Ag2CuTe2Tl in C2/m by r2SCAN+rVV10 -> theoretical density 8.08 g/cm³, atomization energy per atom 3.11 eV/atom
AgF7V in C2/m by r2SCAN+U -> theoretical density 3.61 g/cm³, energy above the convex hull of competing phases 17 meV per atom
Ba3Er4O9 in P3 by DFT-r2SCAN -> theoretical density 7.50 g/cm³, energy above the convex hull of competing phases 101 meV per atom
MgP2N4 in I-4 by DFT-r2SCAN -> theoretical density 3.13 g/cm³, atomization energy per atom 4.80 eV/atom
6R-calcium digermanide in R-3m by r2SCAN+rVV10 -> theoretical density 4.44 g/cm³, energy above the convex hull of competing phases -56 meV per atom, atomization energy per atom 4.02 eV/atom, DOS at the Fermi level 0.11 per eV per atom
Ge4La3Pd4 in Immm by DFT-r2SCAN -> theoretical density 8.00 g/cm³, energy above the convex hull of competing phases -4 meV per atom, atomization energy per atom 4.94 eV/atom, DOS at the Fermi level 0.64 per eV per atom
BaFe2OSe2 in Pmmn by r2SCAN+rVV10 -> theoretical density 5.26 g/cm³, energy above the convex hull of competing phases 35 meV per atom, atomization energy per atom 4.78 eV/atom
NaTi2Te2Se in R-3m by DFT-r2SCAN -> theoretical density 5.33 g/cm³, atomization energy per atom 3.95 eV/atom, DOS at the Fermi level 0.336 per eV per atom
InNaS in P4/nmm by DFT-r2SCAN -> theoretical density 3.81 g/cm³, energy above the convex hull of competing phases 225 meV per atom
scandium monosulphide in P63/mmc by DFT-r2SCAN -> theoretical density 3.55 g/cm³, atomization energy per atom 5.55 eV/atom, DOS at the Fermi level 0.536 per eV per atom [experimental value: ScS (Fm-3m): density 3.66 g/cm³ (x-ray)]
NpPdTe in P63/mmc by DFT-PBE -> theoretical density 11.09 g/cm³, energy above the convex hull of competing phases 152 meV per atom, DOS at the Fermi level 0.68 per eV per atom
Be3OsV3 in P6mm by DFT-PBE -> theoretical density 7.77 g/cm³, energy above the convex hull of competing phases 72 meV per atom, atomization energy per atom 5.32 eV/atom, DOS at the Fermi level 1.11 per eV per atom
Be9LaTi2 in R-3m by DFT-PBE -> theoretical density 3.68 g/cm³, energy above the convex hull of competing phases 149 meV per atom, atomization energy per atom 4.07 eV/atom, DOS at the Fermi level 0.49 per eV per atom
AuBiNa2 in Cmcm by DFT-r2SCAN -> theoretical density 7.02 g/cm³, energy above the convex hull of competing phases -34 meV per atom, atomization energy per atom 2.42 eV/atom
CsGaTe2 in C2/c by r2SCAN+rVV10 -> theoretical density 4.87 g/cm³, energy above the convex hull of competing phases -63 meV per atom, atomization energy per atom 3.08 eV/atom
F7FePb in Cmcm by r2SCAN+U -> theoretical density 5.16 g/cm³